We ran optB88-vdW//rev-vdW-DF2 on Al(C2H5)F* dissociation into AlF* and C2H5* on the Al/Rh-terminated RhAl(110) surface (remark: this method puts whole depositions too far uphill) and found that its surface reaction energy ΔE, each adsorbate in its own cell is 0.28 eV.
We ran rev-vdW-DF2//r²SCAN+rVV10 on the reaction MoF6 → MoF5* + F* at a full inhibitor layer of ethanol (bound by EtOH + OH* → C2H5O* + H2O; 3.4 per nm²), less one molecule per cell, on amorphous SiO2 surface with an OH density of 4.1 nm⁻² (simulation cell cross-section 1.45 nm²) (remark: not checked against measurements; a product has no bond to the surface, and might desorb; one patch of a glass that a learned potential made; the slab has a lower form) and found that its reaction energy to the adsorbed products, relative to the separated reactants is -0.74 eV.